Simulation summary

When Ge2STe (Cm) (-1% biaxial strain in the (001) plane) is calculated with PBE, the energy difference ΔE with respect to the unstrained lattice is 0.901 meV/atom and the average in-plane stress (σ_xx + σ_yy)/2 (tensile > 0) is -0.584 GPa. We ran CHGNet 0.3.0 (machine-learned potential) on Y3AlO6 (R3) (-0.8% biaxial strain in the (0001) plane) and found that its energy difference ΔE with respect to the unstrained lattice is 1.476 meV/atom and its average in-plane stress (σ_xx + σ_yy)/2 (tensile > 0) is -2.300 GPa. When a 2D slab of germanium selenide (under an in-plane biaxial strain of +2.25%) is calculated with PET-OMat-S (machine-learned potential) (remark: doubtful: it relaxed to a cell whose proportions differ from the given one's by over 8%), the energy difference ΔE with respect to the unstrained lattice is 4.935 meV/atom and the average in-plane stress σ_2D (+ tensile, − compressive) is 0.639 N/m. When In2Ga5P7 (R3m) (ε_biax = -1.5% in the (0001) plane) is calculated with PET-OMat-S (machine-learned potential), the energy difference ΔE with respect to the unstrained lattice is 5.067 meV/atom and the average in-plane stress (σ_xx + σ_yy)/2 (tensile > 0) is -2.465 GPa. When ordered Sn0.25Si0.75O2 (Cmmm) (under uniaxial strain of +2.4% in the [100] direction) is calculated with PET-MAD-S 1.6 (machine-learned potential), the energy difference ΔE with respect to the unstrained lattice is 7.146 meV/atom and the uniaxial tensile stress (negative in compression) is 10.53 GPa. When Mg2SnGeO6 (R3) (under uniaxial strain of +2% in the [11-20] direction) is calculated with rigid-ion Morse (force field), the energy difference ΔE with respect to the unstrained lattice is 3.411 meV/atom and the uniaxial tensile stress (negative in compression) is 5.085 GPa. We ran MACE-MPA-0+D3(BJ) (machine-learned potential) on AlBiO3 (R-3) (ε_biax = +1.2% in the (0001) plane) and found that its energy difference ΔE with respect to the unstrained lattice is 2.056 meV/atom and its average in-plane stress (σ_xx + σ_yy)/2 (tensile > 0) is 1.995 GPa. When NbFeCo3Cu3 (P-4m2) (under uniaxial strain of -2.4% in the [001] direction) is calculated with PET-OMat-S (machine-learned potential), the energy difference ΔE with respect to the unstrained lattice is 2.543 meV/atom and the uniaxial tensile stress (negative in compression) is -2.767 GPa. We ran PBEsol on ordered CdS0.5Te0.5 (P3m1) (under biaxial strain of +4.5% in the (0001) plane, other dimensions fixed) and found that its energy difference ΔE with respect to the unstrained lattice is 34.88 meV/atom and its average in-plane stress (σ_xx + σ_yy)/2 (tensile > 0) is 4.021 GPa. When a 2D slab of Hf2ZrS2Se4 (under an in-plane biaxial strain of +1%) is calculated with PBE, the energy difference ΔE with respect to the unstrained lattice is 2.075 meV/atom and the average in-plane stress σ_2D (+ tensile, − compressive) is 0.805 N/m. When Sr4As2O (I4/mmm) (under uniaxial strain of +1.5% in the [110] direction) is calculated with PET-OMAD-S (machine-learned potential), the energy difference ΔE with respect to the unstrained lattice is 1.501 meV/atom and the uniaxial tensile stress (negative in compression) is 1.202 GPa. We ran PBEsol on ordered Sn0.3125Ge0.6875 (Pm) (under biaxial strain of +1.6% in the (001) plane, other dimensions fixed) and found that its energy difference ΔE with respect to the unstrained lattice is 5.271 meV/atom and its average in-plane stress (σ_xx + σ_yy)/2 (tensile > 0) is 2.094 GPa. We ran PET-OMAD-S+D3(BJ) (machine-learned potential) on In2AsSb (P-4m2) (-0.75% biaxial strain in the (100) plane) and found that its energy difference ΔE with respect to the unstrained lattice is 1.011 meV/atom and its average in-plane stress (σ_xx + σ_yy)/2 (tensile > 0) is -0.712 GPa. When LaNiSi (I41md) (-1% biaxial strain in the (001) plane) is calculated with MACE-MPA-0 (machine-learned potential), the energy difference ΔE with respect to the unstrained lattice is 1.224 meV/atom and the average in-plane stress (σ_xx + σ_yy)/2 (tensile > 0) is -0.953 GPa. We ran PET-OMAD-S+D3(BJ) (machine-learned potential) on wurtzite zinc selenide (P63mc) (ε_biax = +1% in the (0001) plane) and found that its energy difference ΔE with respect to the unstrained lattice is 1.820 meV/atom and its average in-plane stress (σ_xx + σ_yy)/2 (tensile > 0) is 1.335 GPa. We ran r2SCAN on Cu3Au-type MnNi3 (ε_biax = +0.5% in the (111) plane) (remark: doubtful: it includes the strain energy of another functional's geometry) and found that its energy difference ΔE with respect to the unstrained lattice is -2.988 meV/atom. We ran PET-MAD-S 1.6 (machine-learned potential) on ordered Mg0.75Zn0.25O (Pm-3m) (uniaxially strained by +2.4% along [111], zero transverse strain) and found that its energy difference ΔE with respect to the unstrained lattice is 5.752 meV/atom and its uniaxial tensile stress (negative in compression) is 7.995 GPa. We ran SevenNet-l3i5 (machine-learned potential) on WMoO6 (Cmcm) (-4.5% biaxial strain in the (001) plane, other dimensions held) and found that its energy difference ΔE with respect to the unstrained lattice is 80.14 meV/atom and its average in-plane stress (σ_xx + σ_yy)/2 (tensile > 0) is -22.31 GPa. When silver orthovanadate (P-1) (ε_biax = +2% in the (001) plane) is calculated with PET-OMAD-S (machine-learned potential), the energy difference ΔE with respect to the unstrained lattice is 1.886 meV/atom and the average in-plane stress (σ_xx + σ_yy)/2 (tensile > 0) is 1.088 GPa. When NdFeSi (P4/nmm) (ε_biax = -1.5% in the (001) plane) is calculated with MACE-MPA-0 (machine-learned potential), the energy difference ΔE with respect to the unstrained lattice is 3.990 meV/atom and the average in-plane stress (σ_xx + σ_yy)/2 (tensile > 0) is -2.208 GPa. When a 2D slab of ordered Zr0.5Ti0.5Te2 (under an in-plane biaxial strain of +2.4%) is calculated with PBE, the energy difference ΔE with respect to the unstrained lattice is 8.086 meV/atom and the average in-plane stress σ_2D (+ tensile, − compressive) is 1.338 N/m. When Fe2CoPdNi4 (Pmmm) (under uniaxial strain of -1.5% in the [010] direction) is calculated with PET-OMat-S (machine-learned potential), the energy difference ΔE with respect to the unstrained lattice is 1.240 meV/atom and the uniaxial tensile stress (negative in compression) is -2.257 GPa. We ran LDA on SnPbSSe (Pm) (under uniaxial strain of -0.75% in the [010] direction) and found that its energy difference ΔE with respect to the unstrained lattice is 0.229 meV/atom and its uniaxial tensile stress (negative in compression) is -0.387 GPa. We ran PBEsol on hexagonal InGaO3 (under uniaxial strain of +1% in the [0001] direction) and found that its energy difference ΔE with respect to the unstrained lattice is 0.636 meV/atom and its uniaxial tensile stress (negative in compression) is 1.954 GPa.